First-principles data

Calculations on a zirconium dopant on a titanium site (Zr_Ti) in IrTiSr (P4/nmm) (1 in every 8 substituted) with OFR2 yield an average DOS within approximately ±0.4 eV of the Fermi level of 0.896 states/eV per atom.
With DFT-r2SCAN, we obtain for an yttrium dopant on a palladium site (Y_Pd) in pyrite-type PdN2 (Pa-3) (1 in every 8 substituted) an a of 5.061 Å, an average nearest-neighbor distance at the 6-coordinate dopant site of 2.347 Å and a volume change per atom of 1.946 %.
With DFT-r2SCAN, we obtain for the neutral silicon vacancy (V_Si) (next to 3 Si) in Sn3Si4C3 (Cm) (30-atom simulation cell) an average DOS within approximately ±0.4 eV of the Fermi level of 0.212 states/eV per atom.
Calculations on the (100) surface of AlInMg (P4/nmm) (thickness t = 7.7 Å) with DFT-PBEsol yield a work function Φ of 3.84 eV.
Calculations on ZrOTe (P4/nmm) with HSE06+D3 yield an a of 3.625 Å, a unit-cell edge length c of 9.025 Å, a crystallographic density D_x of 6.574 g cm⁻³, an average nearest-neighbor distance ⟨d_NN⟩ of 2.465 Å and a mean interlayer spacing ⟨d⟩ of 9.025 Å.
Calculations on AlSc5Mg4 (P4/mmm) with r2SCAN+rVV10 yield an average DOS within approximately ±0.4 eV of the Fermi level of 0.868 states/eV per atom.
Calculations on the (010) surface of Y2CrMoCSi2 (Cm) (5.6 Å film) with DFT-r2SCAN (remark: doubtful) yield a magnetic moment per atom of 0.19 μB/atom.
With DFT-HSE06, we obtain for the (100) surface of GaAu2LaSi (P4/nmm) (thickness t = 10.8 Å) (remark: doubtful: it includes the strain energy of another functional's geometry) a surface energy of 1.19 J m⁻².
Calculations on the (010) surface of InCuS2 (Pna21) (thickness t = 3.9 Å) with HISS yield a theoretical band gap E_g of 2.72 eV. When bulk InCuS2 (chalcopyrite, I-42d) is measured, the band gap is 1.5 eV (298 K).
Calculations on Ag7AuCu (P312) with MACE-MPA-0 (machine-learned potential) yield a Hill shear modulus of 26.41 GPa, a Young's modulus E in the Hill approximation of 72.19 GPa, a frequency of the highest optical mode at Γ in the computed cell of 142.2 1/cm, an excess enthalpy over a mechanical mixture of P-31m Au2Ag7 and P-31m Cu2Ag7 of -5.689 meV per atom, a polycrystalline Poisson's ratio ν (Hill average) of 0.367 and an isotropic aggregate V_P of 3.414 km/s.
With DFT-HSE06, we obtain for the (0001) surface of Ir3Nb (P63/mmc) (thickness t = 8.9 Å) (remark: doubtful: it includes the strain energy of another functional's geometry) a surface energy of 2.99 J m⁻².
Calculations on the (100) surface of ordered AgTe0.5S0.5 (Cmc21) (thickness t = 4.4 Å) with r2SCAN+rVV10 (remark: doubtful: it includes the strain energy of another functional's geometry) yield a surface energy of 0.40 J m⁻².